compound  space group  functional  result
tetragonal CsCuCdS₂  I4̄m2  HSE06 hybrid DFT  theoretical energy band gap 2.3 eV
η-Ti₃N₂  R3̄m  r2SCAN meta-GGA  net magnetization 0.0 μB per atom